Calculated properties

Li$_2$TeSeO$_6$F$_2$ (Cm) was studied in vdW-DF3-opt2 (remark: doubtful), where its directionally averaged hole effective mass (harmonic mean) equals 5.935 m_e. Within DFT (r2SCAN), AlAgSeS (P3m1) is found to have a directionally averaged hole effective mass (harmonic mean) of 0.680 m_e. Within DFT (LDA), CsSrP (P4/nmm) is found to have a directionally averaged hole effective mass (harmonic mean) of 0.995 m_e, an arithmetic mean of the Voigt and Reuss shear moduli of 9.68 GPa, an aggregate Young's modulus Y (VRH) of 25.59 GPa, an elastic stiffness coefficient c$_{11}$ of 42.82 GPa and an elastic stiffness coefficient c$_{12}$ of 9.58 GPa. potassium hexaiodotellurate(IV) (Fm$\bar{3}$m) was studied in DFT (LDA) (remark: doubtful), where its directionally averaged hole effective mass (harmonic mean) equals 0.800 m_e. Within DFT (r2SCAN), ordered In$_{0.8}$Al$_{0.2}$Sb$_{0.6}$P$_{0.4}$ (Cm) is found to have a directionally averaged hole effective mass (harmonic mean) of 0.101 m_e, a highest phonon frequency at q = 0 for the cell used in the calculation of 406.0 1/cm and an alloy formation enthalpy from the Imm2 parent compounds In$_4$AlSb$_5$ and In$_4$AlP$_5$ of 36.17 meV per atom. NaIBr6 (R-3) was studied in DFT (r2SCAN) (remark: doubtful), where its directionally averaged hole effective mass (harmonic mean) equals 3.933 m_e. Within MGGAC, SrAgSCl (P4/nmm) is found to have a directionally averaged hole effective mass (harmonic mean) of 1.205 m_e. Al$_4$NP$_2$As (Pmm2) was studied in WC (remark: doubtful), where its directionally averaged hole effective mass (harmonic mean) equals 0.365 m_e. Al$_4$N$_3$P (Pm) was studied in DFT (r2SCAN), where its directionally averaged hole effective mass (harmonic mean) equals 0.395 m_e. Within DFT (r2SCAN), ordered CsNa$_{1.5}$Li$_{0.5}$As$_{0.5}$P$_{0.5}$ (Pm) (remark: doubtful) is found to have a directionally averaged hole effective mass (harmonic mean) of 1.082 m_e. Within DFT (r2SCAN), Zn$_3$TeO$_2$ (Cmc2$_1$) is found to have a directionally averaged hole effective mass (harmonic mean) of 0.744 m_e, a highest phonon frequency at q = 0 for the cell used in the calculation of 476.3 1/cm and an alloy formation enthalpy from the P63mc parent compounds ZnO and ZnTe of 151.1 meV per atom. Within TASK, RbCs$_2$P (Fm$\bar{3}$m) is found to have a directionally averaged hole effective mass (harmonic mean) of 1.278 m_e. Zr$_3$Se$_4$TeS (Cm) was studied in rVV10 (remark: doubtful: the gap is so narrow that the bands may be inverted), where its directionally averaged hole effective mass (harmonic mean) equals 0.248 m_e. SnZrBr6 (R-3) was studied in WC, where its directionally averaged hole effective mass (harmonic mean) equals 1.254 m_e. Within r2SCAN+D3(BJ)-ATM, LiLuSi$_2$O$_6$ (R$\bar{3}$) is found to have a directionally averaged hole effective mass (harmonic mean) of 1.704 m_e and a highest phonon frequency at q = 0 for the cell used in the calculation of 822.8 1/cm. Within MS1, CsKBe2Br6 (Cm) is found to have a directionally averaged hole effective mass (harmonic mean) of 2.601 m_e and an alloy formation enthalpy from the Cmc21 parent compounds CsBeBr$_3$ and KBeBr$_3$ of 2.580 meV per atom. Within DFT (r2SCAN), Cd2HgMg2S5 (R3m) is found to have a directionally averaged hole effective mass (harmonic mean) of 0.472 m_e. CsLaTe2O8 (P-3m1) was studied in DFT-PBEsol (remark: doubtful), where its directionally averaged hole effective mass (harmonic mean) equals 2.550 m_e. Li$_2$CuVS$_3$Se (Cm) was studied in DFT-PBEsol (remark: doubtful), where its directionally averaged hole effective mass (harmonic mean) equals 1.519 m_e. Within DFT (LDA), InAl$_2$PAs$_2$ (I$\bar{4}$m2) is found to have a directionally averaged hole effective mass (harmonic mean) of 0.205 m_e, an arithmetic mean of the Voigt and Reuss shear moduli of 37.63 GPa, an aggregate Young's modulus Y (VRH) of 96.75 GPa, an elastic stiffness coefficient c$_{11}$ of 134.6 GPa and an elastic stiffness coefficient c$_{12}$ of 34.75 GPa. GaAl$_3$As$_3$Bi (R3m) was studied in DFT (r2SCAN), where its directionally averaged hole effective mass (harmonic mean) equals 0.159 m_e. SrCdO2 (R-3m) was studied in DFT-PBEsol (remark: doubtful), where its directionally averaged hole effective mass (harmonic mean) equals 0.975 m_e. Within DFT (r2SCAN), SnB2TiS6 (R-3) is found to have a directionally averaged hole effective mass (harmonic mean) of 0.425 m_e. ordered K$_{0.5}$Rb$_{0.5}$GaTe$_2$ (I422) was studied in DFT (LDA), where its directionally averaged hole effective mass (harmonic mean) equals 0.566 m_e, its highest phonon frequency at q = 0 for the cell used in the calculation equals 231.9 1/cm, its alloy formation enthalpy from the I4/mcm parent compounds RbGaTe$_2$ and KGaTe$_2$ equals 2.811 meV per atom, its arithmetic mean of the Voigt and Reuss shear moduli equals 14.69 GPa, its aggregate Young's modulus Y (VRH) equals 36.70 GPa and its Voigt-Reuss-Hill Poisson ratio ν$_{VRH}$ equals 0.249.